First-principles data

* AlGaPt6 (P4/mmm): r2SCAN reflectance (λ = 450 nm) 68 %, reflectance (λ = 550 nm) 62 %, reflectance (λ = 633 nm) 60 %, reflectance (λ = 650 nm) 60 %
* RuLiO4 (Cmcm): r2SCAN reflectance (λ = 450 nm) 25 %, reflectance (λ = 550 nm) 20 %, reflectance (λ = 633 nm) 19 %, reflectance (λ = 650 nm) 18 %
* Cu3PdHf2 (P4mm): r2SCAN reflectance (λ = 450 nm) 47 %, reflectance (λ = 550 nm) 48 %, reflectance (λ = 633 nm) 47 %, reflectance (λ = 650 nm) 46 %
* Rh2IrTe6 (C2/m): r2SCAN reflectance (λ = 450 nm) 54 %, reflectance (λ = 550 nm) 52 %, reflectance (λ = 633 nm) 52 %, reflectance (λ = 650 nm) 51 %
* Ga2ZrMg (P4/mmm): r2SCAN reflectance (λ = 450 nm) 57 %, reflectance (λ = 550 nm) 54 %, reflectance (λ = 633 nm) 54 %, reflectance (λ = 650 nm) 53 %
* LaNi4Al6 (P-6m2): r2SCAN reflectance (λ = 450 nm) 47 %, reflectance (λ = 550 nm) 53 %, reflectance (λ = 633 nm) 58 %, reflectance (λ = 650 nm) 58 %
* CaRu6As4 (P-6m2): r2SCAN reflectance (λ = 450 nm) 49 %, reflectance (λ = 550 nm) 47 %, reflectance (λ = 633 nm) 53 %, reflectance (λ = 650 nm) 53 %
* ScNdSi (I4/mmm): r2SCAN reflectance (λ = 450 nm) 47 %, reflectance (λ = 550 nm) 47 %, reflectance (λ = 633 nm) 51 %, reflectance (λ = 650 nm) 51 %
* Ga4Ag5Cu (C2/m): r2SCAN reflectance (λ = 450 nm) 77 %, reflectance (λ = 550 nm) 78 %, reflectance (λ = 633 nm) 78 %, reflectance (λ = 650 nm) 78 %
* Zr4AsP3 (R-3m): r2SCAN reflectance (λ = 450 nm) 40 %, reflectance (λ = 550 nm) 40 %, reflectance (λ = 633 nm) 44 %, reflectance (λ = 650 nm) 46 %
* Sn4Pd4La3 (Immm): r2SCAN reflectance (λ = 450 nm) 46 %, reflectance (λ = 550 nm) 51 %, reflectance (λ = 633 nm) 52 %, reflectance (λ = 650 nm) 54 %
* Sc3Te4 (Pbam): r2SCAN+rVV10 reflectance (λ = 450 nm) 34 %, reflectance (λ = 550 nm) 36 %, reflectance (λ = 633 nm) 34 %, reflectance (λ = 650 nm) 34 %